First-principles data

| compound | space group | system | theory | remark | result |
|---|---|---|---|---|---|
| Y3ScAl4 | P4/mmm | (110) surface, 4.9 Å film | PBEsol | - | electron work function 3.18 eV |
| CdZnO2 | I-42d | neutral O interstitial, 32-atom cell | N12-SX | - | calculated largest Eg near the Fermi energy 1.751 eV; calculated E_LUMO − E_HOMO 1.751 eV |
| NaPSe3 | C2/m, monoclinic | - | SevenNet-l3i5+D3(BJ) (machine-learned potential) | doubtful: it relaxed to a cell whose proportions differ from the given one's by over 8% | mean atomic volume 25.0 Å³/atom |
| Sc2FeSi2 | C2/m, monoclinic | - | MACE-MPA-0 (machine-learned potential) | - | mean atomic volume 16.1 Å³/atom |